Simulation summary

MACE-MPA-0 (machine-learned potential) run on Ca2AsN3 (Cmc21) finished: G_VRH = 46.02 GPa, Hill Young's modulus E_H = 120.5 GPa, ν_VRH = 0.310, longitudinal sound velocity v_l (polycrystalline) = 6.902 km/s, v_t (polycrystal) = 3.624 km/s, Debye temperature derived from elastic moduli = 483.2 K
SevenNet-l3i5 (machine-learned potential) run on AlW4Ti5 (P4/mmm, tetragonal) finished: G_VRH = 45.38 GPa, Hill Young's modulus E_H = 125.1 GPa, elastic stiffness constant C11 = 230.0 GPa, elastic stiffness constant C12 = 158.3 GPa, elastic stiffness constant C13 = 144.0 GPa, elastic stiffness constant C33 = 199.6 GPa
r2SCAN meta-GGA run on ZnMgSe2 (P-6m2, hexagonal) finished: G_VRH = 19.44 GPa, Hill Young's modulus E_H = 52.29 GPa, elastic stiffness constant C11 = 91.25 GPa, elastic stiffness constant C12 = 65.64 GPa, elastic stiffness constant C13 = 36.21 GPa
SevenNet-0 (machine-learned potential) run on IrCo3Ge4 (C2/m, monoclinic) finished: G_VRH = 29.91 GPa, Hill Young's modulus E_H = 82.72 GPa, ν_VRH = 0.383, longitudinal sound velocity v_l (polycrystalline) = 4.010 km/s, v_t (polycrystal) = 1.747 km/s, Debye temperature derived from elastic moduli = 243.9 K
PET-OMat-S (machine-learned potential) run on CuAgBrI (P3m1, trigonal) finished: G_VRH = 9.04 GPa, Hill Young's modulus E_H = 24.93 GPa, elastic stiffness constant C11 = 45.24 GPa, elastic stiffness constant C12 = 27.91 GPa, elastic stiffness constant C13 = 26.54 GPa, elastic stiffness constant C33 = 58.31 GPa
PET-OMat-S+D3(BJ) (machine-learned potential) run on Ca2PbI6 (P-31m) finished: G_VRH = 7.16 GPa, Hill Young's modulus E_H = 18.26 GPa, elastic stiffness constant C11 = 29.01 GPa, elastic stiffness constant C12 = 8.48 GPa, elastic stiffness constant C13 = 8.09 GPa, elastic stiffness constant C33 = 17.91 GPa
MACE-MPA-0 (machine-learned potential) run on Cu3Co2Rh2Ir (Fmmm, orthorhombic) finished: G_VRH = 79.80 GPa, Hill Young's modulus E_H = 210.5 GPa, ν_VRH = 0.319, longitudinal sound velocity v_l (polycrystalline) = 5.118 km/s, v_t (polycrystal) = 2.639 km/s, Debye temperature derived from elastic moduli = 376.1 K
MACE-MPA-0 (machine-learned potential) run on In4Ni3Pt2 (P3m1, trigonal) finished: G_VRH = 32.33 GPa, Hill Young's modulus E_H = 87.48 GPa, elastic stiffness constant C11 = 140.1 GPa, elastic stiffness constant C12 = 96.08 GPa, elastic stiffness constant C13 = 63.07 GPa, elastic stiffness constant C33 = 167.8 GPa
MACE-MPA-0 (machine-learned potential) run on BiInO2 (C2/c, monoclinic) finished: G_VRH = 35.13 GPa, Hill Young's modulus E_H = 94.58 GPa, ν_VRH = 0.346, longitudinal sound velocity v_l (polycrystalline) = 4.152 km/s, v_t (polycrystal) = 2.014 km/s, Debye temperature derived from elastic moduli = 261.8 K
GGA-PBEsol run on La2NOCl (P3m1, trigonal), constrained to the Ac2NOCl lattice finished: G_VRH = 21.46 GPa, Hill Young's modulus E_H = 53.10 GPa, elastic stiffness constant C11 = 84.24 GPa, elastic stiffness constant C12 = 33.23 GPa, elastic stiffness constant C13 = 10.18 GPa
MACE-MPA-0 (machine-learned potential) run on Mo2CAs (Pmm2, orthorhombic) (remark: doubtful: it relaxed to a cell whose proportions differ from the given one's by over 8%) finished: G_VRH = 53.57 GPa, Hill Young's modulus E_H = 148.6 GPa, ν_VRH = 0.387, longitudinal sound velocity v_l (polycrystalline) = 5.761 km/s, v_t (polycrystal) = 2.477 km/s, Debye temperature derived from elastic moduli = 352.1 K
r2SCAN+D3(BJ) run on C13H6F4O4Se (P2_12_12_1, orthorhombic) finished: G_VRH = 5.27 GPa, Hill Young's modulus E_H = 13.78 GPa, ν_VRH = 0.308
MACE-MPA-0 (machine-learned potential) run on TiMoV2N4 (P-6m2, hexagonal) finished: G_VRH = 165.8 GPa, Hill Young's modulus E_H = 431.1 GPa, elastic stiffness constant C11 = 556.8 GPa, elastic stiffness constant C12 = 219.6 GPa, elastic stiffness constant C13 = 249.1 GPa, elastic stiffness constant C33 = 709.1 GPa
MACE-MPA-0+D3(BJ) (machine-learned potential) run on CuSiSbS (R3m) finished: G_VRH = 25.04 GPa, Hill Young's modulus E_H = 66.32 GPa, elastic stiffness constant C11 = 102.0 GPa, elastic stiffness constant C12 = 49.05 GPa, elastic stiffness constant C13 = 32.89 GPa, elastic stiffness constant C33 = 133.7 GPa
SevenNet-0 (machine-learned potential) run on Fe2CrMgB4 (Pmmm, orthorhombic) finished: G_VRH = 105.3 GPa, Hill Young's modulus E_H = 285.3 GPa, ν_VRH = 0.355, longitudinal sound velocity v_l (polycrystalline) = 9.279 km/s, v_t (polycrystal) = 4.396 km/s, Debye temperature derived from elastic moduli = 712.9 K
r2SCAN+D3(BJ) run on C2N2S3 (Pnma, orthorhombic) finished: G_VRH = 6.48 GPa, Hill Young's modulus E_H = 16.45 GPa, ν_VRH = 0.269
MACE-MPA-0 (machine-learned potential) run on Ru3Cr (Pmmn, orthorhombic) finished: G_VRH = 162.2 GPa, Hill Young's modulus E_H = 412.0 GPa, ν_VRH = 0.270, longitudinal sound velocity v_l (polycrystalline) = 6.863 km/s, v_t (polycrystal) = 3.854 km/s, Debye temperature derived from elastic moduli = 536.3 K
MACE-MPA-0 (machine-learned potential) run on Al2Co3Ta3 (R32, rhombohedral) finished: G_VRH = 42.60 GPa, Hill Young's modulus E_H = 119.5 GPa, elastic stiffness constant C11 = 270.8 GPa, elastic stiffness constant C12 = 205.1 GPa, elastic stiffness constant C13 = 145.4 GPa, elastic stiffness constant C33 = 312.2 GPa
PET-OMat-S (machine-learned potential) run on Cu5NiCo4 (Cm, monoclinic) finished: G_VRH = 60.71 GPa, Hill Young's modulus E_H = 162.5 GPa, ν_VRH = 0.338, longitudinal sound velocity v_l (polycrystalline) = 5.263 km/s, v_t (polycrystal) = 2.603 km/s, Debye temperature derived from elastic moduli = 387.1 K
r2SCAN meta-GGA run on Tl3ClBr2 (P-3m1, trigonal) finished: G_VRH = 6.54 GPa, Hill Young's modulus E_H = 17.72 GPa, elastic stiffness constant C11 = 29.32 GPa, elastic stiffness constant C12 = 13.30 GPa, elastic stiffness constant C13 = 18.45 GPa
MACE-MPA-0 (machine-learned potential) run on Ti2Nb2Cr6CoNi (P2/m) finished: G_VRH = 72.47 GPa, Hill Young's modulus E_H = 192.8 GPa, ν_VRH = 0.330, longitudinal sound velocity v_l (polycrystalline) = 6.259 km/s, v_t (polycrystal) = 3.150 km/s, Debye temperature derived from elastic moduli = 442.0 K
PET-MAD-S 1.6 (machine-learned potential) run on AgWSr2O6 (C2/m, monoclinic) finished: G_VRH = 35.18 GPa, Hill Young's modulus E_H = 95.21 GPa, ν_VRH = 0.353, longitudinal sound velocity v_l (polycrystalline) = 4.768 km/s, v_t (polycrystal) = 2.272 km/s, Debye temperature derived from elastic moduli = 317.9 K
PET-OMat-S+D3(BJ) (machine-learned potential) run on Sr2SeI2 (P-3m1, trigonal) finished: G_VRH = 10.26 GPa, Hill Young's modulus E_H = 26.20 GPa, elastic stiffness constant C11 = 40.72 GPa, elastic stiffness constant C12 = 12.57 GPa, elastic stiffness constant C13 = 12.03 GPa, elastic stiffness constant C33 = 25.85 GPa
MACE-MPA-0 (machine-learned potential) run on TiPd2Co (P4/mmm) finished: G_VRH = 93.96 GPa, Hill Young's modulus E_H = 241.2 GPa, elastic stiffness constant C11 = 270.5 GPa, elastic stiffness constant C12 = 152.2 GPa, elastic stiffness constant C13 = 134.2 GPa, elastic stiffness constant C33 = 287.7 GPa